Simulation summary

formula	symmetry	case	functional	remark	E_f [eV]
chalcopyrite cadmium tin arsenide	-	neutral Cd-site vacancy (V(Cd)), supercell size: 32 atoms, reference: pure elements	PET-MAD-S 1.6 (machine-learned potential)	-	2.22
WMoS3Te	Imm2	neutral W-on-Mo antisite (site 2 of 2), 24-atom cell, from the pure elements	MACE-MPA-0+D3(BJ) (machine-learned potential)	-	0.17
trigonal Ta3Nb2VN6	P3	neutral Nb-site vacancy (v(Nb)) (6-fold site), supercell size: 36 atoms, reference: pure elements	DFT-PBEsol	doubtful: it includes the strain energy of another functional's geometry	5.10
trigonal NbMoC2	P-3m1	neutral interstitial C (C(i)), supercell size: 36 atoms, reference: pure elements	PET-OMat-S (machine-learned potential)	-	2.61
tetragonal PaIr3	P4/mmm	neutral Pa on the Ir site (Pa(Ir)) (site 2 of 2), in-plane strain: +2.4% biaxial, plane: (001), cell size: 32 atoms, μ_Ir at the Ir-rich limit	MACE-MPA-0 (machine-learned potential)	-	5.16
trigonal InGa3Al2N6	P3m1	neutral Al on the Ga site (Al(Ga)) (site 1 of 3), supercell size: 36 atoms, reference: pure elements	WC	doubtful: it includes the strain energy of another functional's geometry	-1.76
tetragonal ordered Sn0.5Si0.5O2	P-421m	neutral Sn on the Si site (Sn(Si)), supercell size: 24 atoms, reference: pure elements	DFT-PBE	-	3.37
WMoS2Te2	P3m1	neutral Mo-on-Te antisite (next to 3 Mo), 24-atom cell, from the pure elements	PET-OMat-S (machine-learned potential)	doubtful: it includes the strain energy of another functional's geometry	3.72
Li2O	Fm-3m	neutral Li vacancy, 48-atom cell, Li-rich	DFT-PBE	-	3.44
monoclinic ordered Mg0.75Zn0.25O	C2/m	neutral Zn on the Mg site (Zn(Mg)) (site 1 of 2), supercell size: 32 atoms, reference: pure elements	PBE+D3	doubtful: it includes the strain energy of another functional's geometry	2.76
Hf2NbMoN4	P-6m2	neutral N vacancy (next to 3 Hf and 3 Nb), 32-atom cell, from the pure elements	DFT-PBE	doubtful: it includes the strain energy of another functional's geometry	3.15
rhombohedral zinc metasilicate	R32	neutral Zn-site vacancy (V(Zn)), supercell size: 40 atoms, reference: pure elements	MACE-MPA-0+D3(BJ) (machine-learned potential)	-	3.73
Lu2AlGaB8	Amm2	neutral Ga-on-B antisite (site 2 of 5), 24-atom cell, from the pure elements	SevenNet-0 (machine-learned potential)	-	2.43
tetragonal CSi7	P-4m2	neutral C-site vacancy (V(C)), 32-atom supercell, C-rich conditions	DFT (r2SCAN)	-	0.98
trigonal Sn2SiGe3	P3m1	neutral interstitial Sn (Sn(i)), supercell size: 24 atoms, reference: pure elements	PET-OMat-S (machine-learned potential)	-	2.31
trigonal TiMoN2	P3m1	neutral Mo-site vacancy (V(Mo)) (site 2 of 2), supercell size: 32 atoms, reference: pure elements	r²SCAN+rVV10	doubtful: it includes the strain energy of another functional's geometry	1.13
trigonal germanium nitride	P31c	neutral N-site vacancy (V(N)) (site 4 of 4), 28-atom supercell, Ge-rich conditions	PBE+D3(BJ)	doubtful: it includes the strain energy of another functional's geometry	2.62
monoclinic ordered Mg0.8Cd0.2Se	Cm	neutral Cd on the Mg site (Cd(Mg)) (site 3 of 4), supercell size: 30 atoms, reference: pure elements	r²SCAN+rVV10	doubtful: it includes the strain energy of another functional's geometry	1.47
face-centered cubic ruthenium	-	neutral N interstitial defect (N(i)), supercell size: 27 atoms, reference: pure elements	DFT-PBEsol	-	0.22
triclinic Al8C3Si3	P1	neutral C-site vacancy (V(C)) (site 3 of 3), supercell size: 28 atoms, reference: pure elements	rev-vdW-DF2	doubtful: it includes the strain energy of another functional's geometry	1.39
monoclinic ordered Sn0.5Ge2Si0.5N4	C2/m	neutral Si on the Ge site (Si(Ge)) (6-fold site), supercell size: 28 atoms, reference: pure elements	DFT (r2SCAN)	-	-2.26
orthorhombic NbW3Se8	Pmm2	neutral Nb on the Se site (Nb(Se)) (site 2 of 4), supercell size: 24 atoms, reference: pure elements	PBE+D3(BJ)	-	3.15
rhombohedral TiHfCN	R3m	neutral Ti-site vacancy (V(Ti)), supercell size: 28 atoms, reference: pure elements	DFT (r2SCAN)	-	5.41
hexagonal ZnAg3	P63/mmc	neutral Zn-site vacancy (V(Zn)), 24-atom supercell, Zn-rich conditions	DFT (LDA)	doubtful	1.01